LAK run on delafossite CuAlO2 in R-3m, -2% uniaxial strain along [0001] finished: calculated minimum direct band gap = 3.081 eV
DFT-PBEsol run on MgPd5In2 in I4/mmm finished: calculated band gap = 0.0 eV
DFT-HSE06 run on Ru2CoNiAl4 in P4mm finished: density of electronic states g(E) within roughly 0.2 eV on either side of the Fermi level = 0.267 states/eV per atom, VRH shear modulus G = 125.2 GPa, isotropic Young's modulus in the Voigt–Reuss–Hill (VRH) scheme = 310.2 GPa, elastic stiffness c11 = 353.9 GPa, elastic stiffness c12 = 108.6 GPa, elastic stiffness c13 = 121.8 GPa
DFT-HSE06 run on tetragonal FeSi₅ in I4/mcm, -1% isotropic strain within the (001) plane finished: density of electronic states g(E) within roughly 0.4 eV on either side of the Fermi level = 0.342 states/eV per atom, E(ε) − E(0) = 2.690 meV/atom, ⟨σ∥⟩ (tension positive) = -3.557 GPa
DFT-HSE06 run on trigonal YLuSc₂O₆ in P3̄m1 finished: length of lattice vector a = 3.541 Å, lattice parameter c = 12.31 Å, calculated density = 5.588 g/cm3, mean NN distance = 2.100 Å
DFT-HSE06 run on monoclinic Mn₄Hg₂SeTe₅ in Cm finished: calculated band gap = 1.0 eV
WC run on hexagonal TlCoCl₃ in P6₃/mmc, UUDD spin arrangement finished: net magnetic moment μ = 0.0 Bohr magnetons per atom
DFT-r2SCAN run on monoclinic MoRu₆ in C2/m, -1.6% isotropic strain within the (001) plane finished: longest Mo bond length in the first coordination shell = 2.734 Å, ε⊥ (normal to the (001) plane) = 1.458 %
optPBE-vdW run on trigonal Hf₂VSe₄Te₂ in P3m1, in the unit cell of Mo₂VSe₄Te₂ finished: calculated band gap = 0.0 eV
DFT-PBEsol run on Al6PSb5 in Pmmm, at 1.5 GPa finished: density of electronic states g(E) within roughly 0.4 eV on either side of the Fermi level = 0.477 states/eV per atom
DFT-PBEsol run on orthorhombic CsMg₃CdSb₃ in Pmm2 finished: lowest optical-branch frequency at the BZ center (negative for an imaginary mode) = 39.16 cm⁻¹
SevenNet-0 (machine-learned potential) run on tetragonal Sr₂Zn₇Al in P4̄m2 finished: bulk modulus K = 46 GPa
DFT-PBEsol run on Pt2Sn5 in R-3m finished: mean atomic volume = 23 Å3/atom
SCAN+rVV10 run on tetragonal ZrHg₂Sb in I4̄m2, -0.8% isotropic strain within the (001) plane finished: density of electronic states g(E) within roughly 0.2 eV on either side of the Fermi level = 0.437 states/eV per atom, mean carrier speed at the Fermi energy = 5.112 10⁵ m/s, E(ε) − E(0) = 1.420 meV/atom, ⟨σ∥⟩ (tension positive) = -1.389 GPa
PET-MAD-S 1.6 (machine-learned potential) run on tetragonal Ti₂RuNiBi₂ in I4̄2d, +1.6% isotropic strain within the (001) plane finished: mean atomic volume = 20 Å3/atom
DFT-PBEsol run on tetragonal BeCu₂I₄ in I4̄2m finished: bulk modulus K = 27 GPa
BEEF-vdW run on tetragonal Ir₃Ni₂Cu in P4mm finished: mean atomic volume = 13 Å3/atom
HSE06+D3 run on rhombohedral COTe in R3m, +1% uniaxial strain parallel to [112̄0] finished: calculated band gap = 4.0 eV
DFT-r2SCAN run on hexagonal VZnGa in P6₃/mmc, at a pressure of 1.5 GPa finished: net magnetic moment μ = 0.5 Bohr magnetons per atom
DFT-r2SCAN run on tetragonal Zr₂CrIr₂CuGa₂ in P4̄m2 (remark: doubtful: it includes the strain energy of another functional's geometry) finished: formation enthalpy = -0.6 eV atom⁻¹
TM run on rhombohedral KZrTe₂ in R3m finished: formation enthalpy = -1.0 eV atom⁻¹
revTPSS run on orthorhombic TaRh₂ in Cmmm (remark: doubtful: it includes the strain energy of another functional's geometry) finished: formation enthalpy = -0.6 eV atom⁻¹
HSEsol run on orthorhombic Zr₃ZnP in Cmcm (remark: doubtful: it relaxed to a cell whose proportions differ from the given one's by over 8%) finished: calculated band gap = 0.0 eV
SCAN run on cubic MgTaIr₂ in Fm3̄m finished: density of electronic states g(E) within roughly 0.2 eV on either side of the Fermi level = 0.927 states/eV per atom, mean carrier speed at the Fermi energy = 3.242 10⁵ m/s